Computed values

ZrTiAu (I4mm) / r2SCAN / density of states within about 0.2 eV of the Fermi level 0.493 states/eV per atom / mean Fermi velocity 3.616 10⁵ m/s
ordered HfAs0.5P0.5 (R3m) / r2SCAN / volume 19 Å³ per atom
Ga2PbTe4 (C2/m) / AM05 / theoretical band gap 0.0 eV
Sn2ZrS2Se4 (P-3m1) / rVV10 / volume 26 Å³ per atom
ordered V3Sn0.5Ge0.5 (Pm-3) / r2SCAN+D3(BJ) / energy of formation -0.2 eV per atom
Pd2Ni4Zn5Cd (I4/mmm) / SevenNet-0 (machine-learned potential) / volume 13 Å³ per atom
V4SnTe8 (F-43m) / r2SCAN (remark: doubtful) / volume 28 Å³ per atom
ordered Ga0.5Al0.5Sb (Pmm2) / LDA / mean electron mass 0.03 electron masses
Zn3InAlSeS5 (R3) / r2SCAN / mean electronic relative permittivity 5.374 / long-wavelength refractive index (mean over directions) 2.318 / birefringence (extraordinary less ordinary index) 0.023
Nb2Ru (I4/mcm), lattice parameters set to Nb2Fe values / OFR2 / density of states within about 0.2 eV of the Fermi level 0.989 states/eV per atom
L12 VIr3, at p = 3 GPa / r2SCAN / lowest optical phonon at the zone centre (negative if imaginary) 122.9 cm⁻¹
Mo4GeSn3 (P-43m) / HSE06 / theoretical band gap 0.0 eV